MACE-MPA-0 (machine-learned potential) gives the Ag-Co-Sn compound Ag2CoSn (Pmm2, orthorhombic) a volume of 17.0 Å³ per atom.
r²SCAN+rVV10 gives NbMoS3Se (P3m1) a density of states within about 0.2 eV of the Fermi level of 0.434 states/eV per atom.